RPBE on rescaled PBEsol geometries run on Ni [Fm-3m], Au impurity on the (111) surface, unreconstructed, with the A step (close-packed, with a square microfacet), on the vicinal (557) surface with terraces 12.0 Å wide, one Au per 7.3 Å of step, with Au in place of a step-edge Ni atom finished: magnetic moment of Au = 0.0 μB